DFT results

VRuRhZn in F-43m | BLYP | volume: 14 Å³/atom
HfMoP in P-62m | WC | volume: 15 Å³/atom
BaCu2SiS4 in I-42m | DFT-r2SCAN | volume: 21 Å³/atom
ZnAl4As4S in R3m, (0001) plane strained biaxially by +1.6% | DFT-r2SCAN | volume: 23 Å³/atom